First-principles data

Crystal  Symmetry  System  Theory  Result
LiSn₂Te₃  P3̄m1  -  r2SCAN+rVV10  magnetization M 0.0 μB/atom
Ga₄GeSb₂Se  I4̄2m  -  DFT-HSE06  calculated energy band gap 0.7 eV
InSnBr3  Pnma  -  DFT-r2SCAN  theoretical density 4.55 g/cc; energy above the lowest-energy combination of other phases 33 meV per atom; cohesive energy of the solid 2.72 eV per atom
ThNiCu2  R-3m  (10-14) surface, no spin  DFT-r2SCAN  surface energy per unit area 1.5 J/m²
Ti₉Cd₂Tl₂Al₂C₅  P3m1  -  r2SCAN+rVV10  theoretical density 6.61 g/cc; energy above the lowest-energy combination of other phases 49 meV per atom; cohesive energy of the solid 5.55 eV per atom; total density of states (TDOS) at EF 0.41 per eV per atom
BaLuGaO₄  Pnma  -  r2SCAN+rVV10  volume per atom 17 Å³/atom
Ba2BiMgO6  Fm-3m  neutral O vacancy, O-rich  r2SCAN+rVV10  formation energy -0.2 eV
calcite-type AlBO₃  R3̄c  point defect Kᵢ  r2SCAN, against HSE06's band edges  donor ionisation energy (EC − ED) 1.91 eV; energy separation between the deepest defect level and the nearest band edge 1.91 eV